Simulation summary

Within r2SCAN, a Se substitutional on Ge (Se(Ge)) in zinc blende SiGe [F-43m] (1 out of 27) is found to have a lattice parameter a of 5.552 Å, an average distance from the dopant site to its 4 nearest neighbors of 2.548 Å and a lattice volume change on a per-atom basis of 0.390 %.
Within rMS-RPBEl, a Ti substitutional on Hf (Ti(Hf)) in HfPd3 [Pm-3m] (1 out of 8) (remark: doubtful) is found to have a spin polarisation in the vicinity of the Fermi level of 35.19 %, a M_tot per cell of 0.713 μB and a largest on-site spin moment of 0.530 μB.
A P substitutional on As (P(As)) in Pb2AsI [R3m] (1 out of 7) was studied in PBEsol, where its substitutional energy equals 0.12 eV.
Within HISS, a Ti substitutional on Zr (Ti(Zr)) in Zr4NbC4 [I4/m] (1 out of 16) is found to have a density of states within about 0.4 eV of the Fermi energy of 0.349 states/eV per atom.
Ba4SrAu2O8 [I4/mmm] was studied in r2SCAN (remark: doubtful: the cell and its end members may not have kept one structure), where its energy relative to the composition-weighted average of Ba5Au2O8 and Sr5Au2O8 in their I4/mmm forms equals 33.84 meV atom⁻¹.
The (010) surface plane of ScInZnSe3 [P21/m] (3.9 Å thick film) was studied in HSEsol, where its ionization energy equals 6.17 eV.
Within r2SCAN, FeAu5 [C2/m] is found to have a density of states within about 0.4 eV of the Fermi energy of 0.466 states/eV per atom, a spin polarisation in the vicinity of the Fermi level of -42.24 % and a largest on-site spin moment of 3.262 μB.
The (100) surface plane of SrMg2Ag4 [I4/mmm] (10.7 Å thick film) was studied in r2SCAN+SOC (remark: doubtful), where its density of states within about 0.2 eV of the Fermi energy equals 0.423 states/eV per atom.
Within HSE06, CdSbP [C2] is found to have an E_form of -0.07 eV/atom.
Within r2SCAN+rVV10, a neutral Cu interstitial in paraelectric SbSI [Pnma] (24-atom cell, from the pure elements) is found to have a defect formation enthalpy ΔHf of 1.27 eV.
The (11-20) surface of La2Cu2GeSn [P-6m2] (4.4 Å film) was studied in HSE06 (remark: doubtful), where its computed smallest valence-to-conduction band gap at the same k-point equals 0.598 eV.
The (10-11) surface of Sr4In2Ga [R-3m] (4.8 Å film) was studied in r2SCAN, where its density of states within about 0.2 eV of the Fermi energy equals 1.486 states/eV per atom.
MnNi6In [P4/mmm] was studied in r2SCAN, where its magnetic moment per atom equals 0.81 μB/atom.
Within r2SCAN, the (100) surface plane of MgIrGe [P4/nmm] (10.2 Å thick film) is found to have an electron work function of 4.35 eV.
RhPtAl2 [P4/mmm] was studied in RPA@r2SCAN (remark: doubtful: the cell and its end members may not have kept one structure), where its energy relative to the composition-weighted average of RhAl and PtAl in their Pm-3m forms equals -11.95 meV atom⁻¹.
Within rev-vdW-DF2+SOC, Ce6Ge3Br4Cl2 [C2/m] is found to have a magnetic moment per atom of 0.34 μB/atom.
Within N12-SX, BaSrBi2NiTe2O12 [R3] is found to have a magnetic moment per atom of 0.11 μB/atom.
A neutral H interstitial in Eu2SO6 [C2/c] (36-atom cell) was studied in HISS, where its M_tot per cell equals 49 μB and its largest on-site spin moment equals 6.200 μB.
Within r2SCAN+D3(BJ), an Al substitutional on Ga (Al(Ga)) (site 4 of 5) in In3Ga5Se6S2 [Pm] (1 out of 10) is found to have a lattice parameter a of 6.626 Å, a cell parameter along the b axis of 3.813 Å, a unit-cell parameter c of 16.27 Å, an average distance from the dopant site to its 4 nearest neighbors of 2.420 Å and a lattice volume change on a per-atom basis of 0.052 %.
Within r2SCAN+rVV10, CaNbO3 [R3c] is found to have a density of states within about 0.4 eV of the Fermi energy of 0.329 states/eV per atom.
Within r2SCAN+rVV10, a neutral S vacancy (site 1 of 3) in NbW3S6Se2 [P-6m2] (36-atom cell, from the pure elements) is found to have a defect formation enthalpy ΔHf of 3.79 eV.
Within BEEF-vdW, a neutral Si-site vacancy (V(Si)) in SiSn [Fmmm] (Sn-rich limit, 32-atom supercell) (remark: doubtful: it includes the strain energy of another functional's geometry) is found to have a defect formation enthalpy ΔHf of 0.75 eV.
Within r2SCAN, the (001) surface plane of Ti2BN [Cmcm] (6.0 Å thick film) is found to have a surface energy of 2.98 J/m².
Within r2SCAN+SOC, Zr4Si5Ge3 [Cm] is found to have an atomic volume of 17.3 Å3/atom.